First-principles data

ZnP (P-1, triclinic) by DFT (r2SCAN) → Zn root mean square displacement (1D RMSD) at 0 K 0.051 Å, P root mean square displacement (1D RMSD) at 0 K 0.051 Å
Pd<sub>5</sub>ZnSe (P4/mmm, tetragonal) by DFT (r2SCAN) → Pd root mean square displacement (1D RMSD) at 0 K 0.038 Å, Zn root mean square displacement (1D RMSD) at 0 K 0.046 Å, Se root mean square displacement (1D RMSD) at 0 K 0.039 Å